crystal & space group & case & functional & remark & result \\
\hline
excess Ni atom in non-crystalline In$_2$O$_3$ & - & charge +2, Fermi level at the gap centre, ⟨lowest-energy site⟩ averaged over the simulation cells & PBEsol on r²SCAN geometries & not checked against measurements; a learned potential made the glass; charge or spin leaves the guest in some cells; an electronic state is unsure; this method may prefer other sites & solution energy (against bulk Ni) -1.64 eV; solution energy (against a free Ni atom) -7.10 eV \\
(111) surface of germanium with every outermost atom terminated by a single hydrogen atom & - & etch step (*Ge)GeH3 + *Ge-H → *Ge + *Ge + GeH4(g) (GeH4 leaving, with a neighbour's H; once the site has reacted with 2 H2), periodic slab with a lateral area of 1.25 nm² & transition-state theory on rev-vdW-DF2//r²SCAN+rVV10 & r2SCAN+rVV10 missed its lab check on barriers & log10 of the rate constant of crossing the barrier in s⁻¹ (25 °C) -1.1; log10 of the rate constant of crossing the barrier in s⁻¹ (250 °C) 5.3; log10 of the rate constant of crossing the barrier in s⁻¹ (600 °C) 8.7 \\
fluorinated monoclinic HfO$_2$(-111) surface at a F coverage of 18.3 nm⁻² & - & top Hf atom (originally bonded to 6 F; already out on the surface, 6.3 Å from its lattice site) carrying 1 TMEDA (TMEDA = tetramethylethylenediamine), for a reconstructed variant of the surface, lateral cell area 1.31 nm² & r²SCAN+rVV10 & the surface has many rebuilt forms, and lower ones may exist; the surface is metastable, as it has a lower form & Bader charge of the Hf atom 2.79 e; total Bader charge of the ligands 0.29 e; outward displacement of the Hf atom -0.27 Å; length of the Hf atom's shortest bond to the surface 2.13 Å; number of the Hf atom's remaining bonds to the surface 3 \\
HfO2 on In-terminated InP(001) & - & O atom (bonded to 1 H at 0.97 Å, 2 In at 2.30 to 2.32 Å and 1 Hf at 2.50 Å; bonded to the added H; 0.3 Å into the amorphous HfO2 from the interface) at interstitial H (charge +1; at the interface) in a stack & PBEsol ΔSCF on HSE06 geometries & atoms' shifts narrowly missed their lab check; one small model of the interface & core-level O 1s binding-energy shift (relative to the same atom without the defect) 2.00 eV; initial-state part of the O 1s shift (relative to the same atom without the defect) 1.37 eV; final-state (screening) part of the O 1s shift (relative to the same atom without the defect) 0.63 eV \\
conversion of NH$_2$OH and Si(OH)(GeH$_3$)$_3$ to Si(OH)(GeH$_3$)$_2$(ONH$_2$) and GeH$_4$ in an aqueous medium & - & non-ionized species at 1 mol·L⁻¹ in pure water, solvent not modeled explicitly & PBE0-D3(BJ)/SMD//B3LYP-D4 & checked against only a few measurements & Gibbs energy of reaction at 25 °C -57.9 kJ/mol \\
bare tetragonal SrTiO3(001), SrO-ended & - & ordered monolayer of the sulfonic acid C4H10O3S (R-SO3H → RSO3* + H*, R = butyl, H* on a surface anion), packing density 3.3 molecules/nm², 1 per supercell & rev-vdW-DF2 & this kind of calculation missed its lab check & monolayer thickness (from the uncoated surface's top atom to the molecules', not counting H) 5.3 Å \\
Si2N2O & Cmc21 & O on N's site, net spin 0 μB at charge +1 and 1 μB at charge 0 & HISS & one charge is never the lowest (negative U); one vibration describes it poorly; such barriers missed their lab check, and real ones can be far lower & classical capture barrier from the configuration-coordinate curves (hole capture at charge 0) 1.25 eV \\
adsorbed CH$_3$CH(CH$_2$)CH$_3$ on Al/Cu-terminated θ-CuAl$_2$(101) & - & simulation cell of 1.41 nm² in the surface plane & optB88-vdW//rev-vdW-DF2 & not checked against measurements; at best metastable in rev-vdW-DF2; may be far too high, as forms that rebuild the surface were set aside & mean formation energy per adsorbate (7.1 per nm², against CH4(g) and H2(g)) 3.98 eV \\
CdTe & - & complex of phosphorus replacing tellurium and silver replacing cadmium (P$_{Te}$–Ag$_{Cd}$), trigonal C_3v center, charge q = -1 & PBEsol at r²SCAN's lattice & - & bond length P-Ag (at the defect, 64-site cell, one k-point) 2.481 Å \\
rutile SnO$_2$ & P4$_2$/mnm & complex of zinc replacing tin and tantalum replacing tin (Zn$_{Sn}$–Ta$_{Sn}$), charge 0, spin 1/2, about Cs symmetry, nucleus: Sn with 6 O at 2.05 to 2.08 Å, 4.8 Å from the atom with the most spin, mean of 2 alike & PBEsol on HSE06 geometries & - & net spin on the atom (in its Voronoi cell) -0.001 electrons \\
Si$_3$H$_8$* → SiH$_3$SiHSiH$_3$* + H* on the Ni-terminated (100) surface of δ-Ni$_2$Si (b < a < c setting) with 2.9 PF$_3$/nm² preadsorbed & - & simulation cell of 1.05 nm² in the surface plane & harmonic transition-state theory on r²SCAN+rVV10//rev-vdW-DF2 & the same calculation in rev-vdW-DF2 missed its lab check on clean surfaces' barriers; the layer rearranges into a higher form than its reference, and a lower one may exist; an adsorbate has partly split & log10 of the backward rate constant in s⁻¹ (300 °C, per site at unit coverages) 8.1 \\
bare β-Si$_3$N$_4$ (0001) surface & - & N atom (in C6H18N3Si; bonded to 2 C and Si, and to Si of the surface; N-C 1.49 Å, N-Si 2.09 Å, N-surface Si 1.80 Å) of reacted SiH(NMe2)3 (split into C6H18N3Si (on N and Si) and H (on N)), areal coverage of 0.67 per square nanometer & PBEsol ΔSCF on r²SCAN+rVV10 geometries & its lab check passed, but had no case like this; the surface is metastable, as it has a lower form; other products may be lower & core-level N 1s binding energy (from the vacuum level of the adsorbate-free surface, calibrated to one measured line) 405.09 eV; core-level N 1s binding-energy shift (relative to the substrate's own line) 2.27 eV \\
indium gallium oxide (amorphous, 1 In per 5 Ga) & - & In atom (with a share of the trapped electrons; neighbours O at 2.17, 2.21, 2.24, 2.32 and 2.33 Å; nearest metal Ga at 2.66 Å; 1.94 Å from the defect) at an O vacancy holding one H (charge -1; as H on metal; the missing O was bonded to 1 In and 2 Ga; nearest metals Ga at 1.7 Å, In at 1.9 Å, Ga at 2.1 Å, Ga at 3.1 Å and Ga at 3.6 Å) & HSE06 on r²SCAN geometries & such values missed their lab check, which had only other elements; a learned potential made the glass; metals trap two of the electrons, and in HSE06 such forms are almost never as stable as charge +1 & quadrupole coupling C_Q of ¹¹⁵In -258 MHz; field-gradient asymmetry η 0.51 \\
the aqueous cleavage of the Si-O bond of Si(CH2Cl)(CH3)2-OSiH3 (a cluster model of a silylated oxide or low-k film) by HF2⁻ & - & 3 further explicit waters, etchant at 1 mol/L, associative path & r²SCAN-D4/SMD//B3LYP-D4 & this method missed its lab check; in ωB97M-V/SMD it lies below a neighboring minimum, so is no barrier from that side & Gibbs energy of the second transition state relative to the separated reactants (Si-O breaks and H transfer, 25 °C) 70.6 kJ/mol \\
bare (10-10) surface of wurtzite ZnO & - & etch step Cl2(g) → Cl (on 1 O and 1 Zn) + Cl (on 2 Zn), with the surface's Zn-O formed, and Zn-O parted (Cl2 breaking its Cl-Cl bond), periodic slab with a lateral area of 1.34 nm² & r²SCAN+rVV10 & charges from the smooth valence density & Bader charge of the reacting Zn atom at the transition state 1.23 e; Bader charge of the reacting O atom at the transition state -0.90 e \\
gaseous Zr(CH2Ph)Cl3 & - & name: (benzyl)trichlorozirconium & G0W0@ωB97X-D3(BJ)//ωB97X-D3(BJ) & not checked against measurements & binding energy of occupied level 19 (counted from the highest, with levels of like energy grouped) 19.6 eV; binding energy of occupied level 20 (counted from the highest, with levels of like energy grouped) 20.4 eV; binding energy of occupied level 21 (counted from the highest, with levels of like energy grouped) 21.9 eV; binding energy of occupied level 22 (counted from the highest, with levels of like energy grouped) 23.6 eV; binding energy of occupied level 23 (counted from the highest, with levels of like energy grouped) 24.1 eV; binding energy of occupied level 24 (counted from the highest, with levels of like energy grouped) 24.3 eV \\
a Ga vacancy near the interface of Al2O3 on In0.5Ga0.5As(110) & - & 9.1 Å into the In0.5Ga0.5As from interface 2, the lower (110) face of In0.5Ga0.5As against Al2O3, at a site bonded to 4 As & HSE06 hybrid DFT & one site in one model; one charge is only metastable; the defect moves or rebonds away from this site; this method missed its lab check; includes rebonding & vertical level above valence band of In0.5Ga0.5As (charge +2 to +1) 0.23 eV; relaxation energy after the vertical transition (charge +2 to +1) 0.71 eV; mass-weighted displacement ΔQ between the charge states (+2/+1) 32.1 amu^½ Å \\
an extra W atom in porous organosilicate glass (SiCOH) with two methyl groups to three Si & - & charge +1, mean over cells & r2SCAN meta-GGA & the glass is a bond-switching model; a saddle is unconfirmed; an electronic state is unsure & Bader charge of W (at the transition state of migration) 1.37 e; net spin moment (at the transition state of migration) 2.3 μB; distance from W to its nearest atom (at the transition state of migration) 1.81 Å; strain energy of the glass (at the transition state of migration) 8.29 eV \\
reaction 5 MoH2Cp2(g) + 3 SiH3N(CH3)2(g) → Mo5Si3(s) + 10 CpH(g) + 3 CH3NCH2(g) + 6 H2(g) & - & - & optB88-vdW//rev-vdW-DF2 & this method missed its lab check, putting depositions too far uphill & electronic reaction energy 2.25 eV; reaction free energy with each gas at 1 bar (200 °C) -5.82 eV; reaction free energy with each gas at 1 bar (300 °C) -7.43 eV; reaction free energy with each gas at 1 bar (400 °C) -9.02 eV \\
bare TiSi$_2$ (001) substrate (C54 phase) & - & N atom (bonded to 2 C and Ta; N-C 1.45 Å, N-Ta 1.98 Å) of intact adsorbed Ta(NMe2)5, areal coverage of 0.64 per square nanometer & RPBE ΔSCF on r²SCAN+rVV10 geometries & not checked against measurements; the thin slab distorts; the surface is metastable, as it has a lower form; at best metastable, as a reacted form is lower; the hole is probably overscreened in this small cell; a charge-transfer final state, so the main line may lie higher & core-level N 1s binding-energy shift (relative to N bonded to 2 C and Ta in gaseous Ta(NMe2)5, 1.45, 1.45 and 1.98 Å from its heavy neighbours, after adding the adsorbate-free surface's work function) -0.13 eV \\
reaction Al(CH3)(Cp)* → Al(CH3)* + (Cp)* on Al-terminated NiAl(100) & - & - & optB88-vdW//rev-vdW-DF2 & the same calculation in rev-vdW-DF2 missed its lab check; an adsorbate's ring lies on the surface, and has nearly left its metal; no saddle, as the path falls straight to the products & energy of the proposed path's top above the adsorbed reactant 0.15 eV \\
amorphous Ga-Zn oxide (Ga:Zn = 1:5) & - & Zn atom (bonded to 3 O; to 4 O without the defect; 2.53 Å from the defect) at an O vacancy (charge +2; the missing O was bonded to 1 Ga and 3 Zn; nearest metals Zn at 2.3 Å, Zn at 2.4 Å, Zn at 2.5 Å, Ga at 3.1 Å and Zn at 3.4 Å) & LAK on r²SCAN geometries & such values missed their lab check; a learned potential made the glass; includes a lasting rearrangement of the glass & quadrupole coupling C_Q of ⁶⁷Zn 60.1 MHz \\
amorphous HfO$_2$ surface with F at an areal density of 6.7 atoms/nm² & - & surface O atom (bonded to 2 Hf, and to Si of the adsorbate; 2.3 Å below the adsorbate-free surface's top heavy atom) beside reacted SiCl4 (split into Cl3Si (on O) and Cl (on Hf)), areal coverage of 0.84 per square nanometer & PBEsol ΔSCF on r²SCAN+rVV10 geometries & its lab check passed, but had no case like this; one small patch, and a learned potential made the glass; the surface is metastable, as it has a lower form; other products may be lower & core-level O 1s binding energy (from the vacuum level of the adsorbate-free surface, calibrated to one measured line) 537.62 eV; core-level O 1s binding-energy shift (relative to the substrate's own line) 1.84 eV \\
OH on Br-precovered Mo(321) (7.2 Br/nm²) & - & simulation cell of 1.11 nm² in the surface plane & rev-vdW-DF2 & - & net Bader charge on the adsorbate -0.61 e; work function change on adsorption -0.09 eV; highest harmonic wavenumber of the adsorbate 3567 cm-1 \\